Calculated properties

With HSE06 hybrid DFT, we obtain for RhTaO4 (I4_1md) a total magnetic moment per atom of 0.00 μ_B/atom.

Calculations on the (010) surface of AlNbO3 (Cm) with r2SCAN meta-GGA yield a surface energy γ of 2.36 J/m^2.